Simulation summary

With r2SCAN+rVV10, we obtain for CeSc2I6 (C2/m) a mean Ce Bader volume of 24.3 Å^3, a mean Sc Bader volume of 13.5 Å^3 and a mean I Bader volume of 44.8 Å^3.
With r2SCAN, we obtain for BaAg2MgV2O8 (P-3) a mean Ag Bader volume of 17.9 Å^3, a mean Ba Bader volume of 23.8 Å^3, a mean Mg Bader volume of 4.6 Å^3, a mean V Bader volume of 7.2 Å^3 and a mean O Bader volume of 13.9 Å^3.
Calculations on Pt5Rh2 (C2/m) with r2SCAN yield a mean Rh Bader volume of 13.5 Å^3 and a mean Pt Bader volume of 15.6 Å^3.
With r2SCAN, we obtain for YSc2Hf (C2/m) a mean Y Bader volume of 29.6 Å^3, a mean Sc Bader volume of 18.1 Å^3 and a mean Hf Bader volume of 39.7 Å^3.
Calculations on InCuZr4N2 (P-6m2) with r2SCAN yield a mean Zr Bader volume of 14.4 Å^3, a mean Cu Bader volume of 21.9 Å^3, a mean In Bader volume of 27.3 Å^3 and a mean N Bader volume of 12.5 Å^3.
With r2SCAN+rVV10, we obtain for UAuRbTe3 (Cmcm) a mean Rb Bader volume of 28.1 Å^3, a mean Au Bader volume of 26.1 Å^3, a mean U Bader volume of 22.2 Å^3 and a mean Te Bader volume of 41.2 Å^3.
Calculations on C12H38CuN16O12 (P-1) with r2SCAN+rVV10 yield a mean Cu Bader volume of 10.8 Å^3, a mean C Bader volume of 7.0 Å^3, a mean O Bader volume of 15.3 Å^3, a mean N Bader volume of 14.4 Å^3 and a mean H Bader volume of 3.6 Å^3.
Calculations on GaFeBi2O6 (Cm) with r2SCAN+U yield a mean Bi Bader volume of 18.9 Å^3, a mean Fe Bader volume of 8.5 Å^3, a mean Ga Bader volume of 8.0 Å^3 and a mean O Bader volume of 13.2 Å^3.
Calculations on Ga4Al2Bi (C2/m) with r2SCAN yield a mean Ga Bader volume of 20.1 Å^3, a mean Al Bader volume of 15.2 Å^3 and a mean Bi Bader volume of 27.9 Å^3.
Calculations on SmVO4 (I41/a) with r2SCAN yield a mean Sm Bader volume of 14.7 Å^3, a mean V Bader volume of 7.0 Å^3 and a mean O Bader volume of 13.2 Å^3.
Calculations on AgYBaSeS2 (Cmcm) with r2SCAN+rVV10 yield a mean Ag Bader volume of 19.3 Å^3, a mean Ba Bader volume of 26.5 Å^3, a mean Y Bader volume of 14.7 Å^3, a mean Se Bader volume of 29.5 Å^3 and a mean S Bader volume of 30.6 Å^3.
Calculations on UPdNaSe3 (Cmcm) with r2SCAN yield a mean Na Bader volume of 10.5 Å^3, a mean Pd Bader volume of 20.3 Å^3, a mean U Bader volume of 19.8 Å^3 and a mean Se Bader volume of 31.4 Å^3.
With r2SCAN, we obtain for Sr2Ir2ZnGa (Ibam) a mean Sr Bader volume of 20.2 Å^3, a mean Ir Bader volume of 32.9 Å^3, a mean Zn Bader volume of 14.2 Å^3 and a mean Ga Bader volume of 13.9 Å^3.
With r2SCAN, we obtain for Au3Cu4Pd4 (Immm) a mean Pd Bader volume of 15.4 Å^3, a mean Cu Bader volume of 11.3 Å^3 and a mean Au Bader volume of 17.4 Å^3.
Calculations on Ir3Ta2Mg (P4/mmm) with r2SCAN yield a mean Mg Bader volume of 5.0 Å^3, a mean Ta Bader volume of 12.3 Å^3 and a mean Ir Bader volume of 21.4 Å^3.
Calculations on Cu2PtF6 (C2/c) with r2SCAN+U+rVV10 yield a mean Cu Bader volume of 10.2 Å^3, a mean Pt Bader volume of 15.7 Å^3 and a mean F Bader volume of 12.4 Å^3.